Simulation summary

Calculations on an O atom (bonded to 2 In, 1 Ga and 1 Zn; 2.80 Å from the defect) at interstitial H (charge -1; as H on metal; nearest metals In at 1.9 Å, In at 1.9 Å, Ga at 2.8 Å, Ga at 2.8 Å and Zn at 3.2 Å) in glassy InGaZnO$_4$ with HSE06 on r2SCAN geometries (remark: such values missed their lab check; a learned potential made the glass; usually not the lowest form at this charge; includes a lasting rearrangement of the glass) yield a ¹⁷O quadrupole coupling C_Q (eQV_zz/h) of -2.39 MHz.